HISS+SOC predicts that WPtCu [No. 129] (biaxially strained by +2% in the (110) plane, cell otherwise fixed) has a density of states N(E) averaged over approximately EF ± 0.2 eV of 0.303 states/eV per atom, an energy difference ΔE with respect to the unstrained lattice of 15.69 meV atom⁻¹ and an average in-plane normal stress (+ tensile, − compressive) of 8.435 GPa.
SG4 gives GeSi6C [No. 156] a density of states N(E) averaged over approximately EF ± 0.2 eV of 0.115 states/eV per atom.
DFT-HSE06 predicts that Sr2CuGa3 [No. 187] has a density of states N(E) averaged over approximately EF ± 0.2 eV of 0.577 states/eV per atom.
rVV10 predicts that GaSb3Se4Te2 [R3m] (+1.6% biaxial strain in the (0001) plane) has a density of states N(E) averaged over approximately EF ± 0.2 eV of 0.129 states/eV per atom, an energy difference ΔE with respect to the unstrained lattice of 3.022 meV atom⁻¹ and an average in-plane normal stress (+ tensile, − compressive) of 1.063 GPa.
DFT-HSE06 gives C15 TaV2 (-3% uniaxial deformation along [110], cell otherwise fixed) a density of states N(E) averaged over approximately EF ± 0.2 eV of 1.029 states/eV per atom, an energy difference ΔE with respect to the unstrained lattice of 9.212 meV atom⁻¹ and a stress along the uniaxial loading direction (positive for tension) of -7.718 GPa.
optPBE-vdW predicts that MgIr4Zn2Ga [No. 123] has a density of states N(E) averaged over approximately EF ± 0.2 eV of 0.574 states/eV per atom.
DFT-HSE06 predicts that NiAl4 [R-3m] has a density of states N(E) averaged over approximately EF ± 0.2 eV of 0.293 states/eV per atom.
AM05 gives Ta4C [No. 141] a density of states N(E) averaged over approximately EF ± 0.2 eV of 0.503 states/eV per atom.
AM05 gives IrPdO4 [No. 65] (+0.75% isotropic strain within the (001) plane) a density of states N(E) averaged over approximately EF ± 0.2 eV of 0.824 states/eV per atom and a maximum site-projected spin moment of 0.000 Bohr magnetons.
DFT-r2SCAN predicts that ScZn2Si [P4/mmm] has a density of states N(E) averaged over approximately EF ± 0.2 eV of 0.251 states/eV per atom, an avg. Fermi velocity vF of 8.926 10⁵ m/s, a direction-averaged Drude plasma frequency of 5.967 eV, an unscreened plasma energy in the basal plane of 6.338 eV, an ωp ∥ c of 5.146 eV and an orientationally averaged ρλ figure of merit of 13.28 10⁻¹⁶ Ω m².
DFT-r2SCAN predicts that LuPt [No. 63] (with the lattice vectors of YPt) has a density of states N(E) averaged over approximately EF ± 0.2 eV of 0.602 states/eV per atom, an avg. Fermi velocity vF of 5.228 10⁵ m/s, a direction-averaged Drude plasma frequency of 5.073 eV and an orientationally averaged ρλ figure of merit of 12.35 10⁻¹⁶ Ω m².
DFT-r2SCAN predicts that Sn2ZnN [No. 12] has a density of states N(E) averaged over approximately EF ± 0.2 eV of 0.294 states/eV per atom and an avg. Fermi velocity vF of 9.387 10⁵ m/s.
DFT-HSE06 predicts that TaSi [No. 63] has a density of states N(E) averaged over approximately EF ± 0.2 eV of 0.404 states/eV per atom and an avg. Fermi velocity vF of 7.034 10⁵ m/s.
r2SCAN+SOC predicts that Nb6C3N [No. 146] has a density of states N(E) averaged over approximately EF ± 0.2 eV of 0.507 states/eV per atom.
DFT (LDA) gives ordered Mo0.375W0.625 [No. 5] a density of states N(E) averaged over approximately EF ± 0.2 eV of 0.549 states/eV per atom.
vdW-DF-C09 gives NbRuIrCo [No. 47] a density of states N(E) averaged over approximately EF ± 0.2 eV of 0.856 states/eV per atom and an avg. Fermi velocity vF of 4.116 10⁵ m/s.
DFT-HSE06 predicts that ScZr2N3 [No. 71] has a density of states N(E) averaged over approximately EF ± 0.2 eV of 0.215 states/eV per atom.
optB88-vdW gives TaNbVN3 [No. 174] a density of states N(E) averaged over approximately EF ± 0.2 eV of 0.259 states/eV per atom.
SOGGA predicts that CaCu4Bi2 [No. 166] has a density of states N(E) averaged over approximately EF ± 0.2 eV of 0.336 states/eV per atom.
DFT-r2SCAN gives YRh3B2 [No. 191] a density of states N(E) averaged over approximately EF ± 0.2 eV of 0.375 states/eV per atom, a direction-averaged Drude plasma frequency of 4.971 eV, an unscreened plasma energy in the basal plane of 2.909 eV, an ωp ∥ c of 7.563 eV, an orientationally averaged ρλ figure of merit of 12.49 10⁻¹⁶ Ω m² and a product of resistivity and electron mean free path in the ab plane of 29.94 10⁻¹⁶ Ω m².
DFT-r2SCAN predicts that Al2Ir [Pmmm] has a density of states N(E) averaged over approximately EF ± 0.2 eV of 0.299 states/eV per atom, a Hill shear modulus of 90.07 GPa, a VRH-averaged elastic modulus E of 232.2 GPa, a ν (Hill average) of 0.289, a polycrystalline longitudinal sound velocity of 5.615 km s⁻¹ and a shear sound speed (polycrystalline) of 3.058 km s⁻¹.
HLE17 gives Hf2WN3 [No. 71] a density of states N(E) averaged over approximately EF ± 0.2 eV of 0.352 states/eV per atom.
DFT-r2SCAN predicts that SrMgAl4 [No. 191] (under uniaxial strain of +1% in the [11-20] direction) has a density of states N(E) averaged over approximately EF ± 0.2 eV of 0.479 states/eV per atom.
DFT-PBEsol gives TiCrNiAl [No. 216] (under uniaxial strain of +1.2% in the [001] direction) a density of states N(E) averaged over approximately EF ± 0.2 eV of 1.463 states/eV per atom, an avg. Fermi velocity vF of 1.228 10⁵ m/s, a spin polarisation of the electronic states near the Fermi level of -77.80 %, a maximum site-projected spin moment of 1.036 Bohr magnetons, an energy difference ΔE with respect to the unstrained lattice of 0.338 meV atom⁻¹ and a stress along the uniaxial loading direction (positive for tension) of 0.799 GPa.